DFT results

Sc4As3S [#166] by r²SCAN+rVV10 => volume per atom 20 Å^3/atom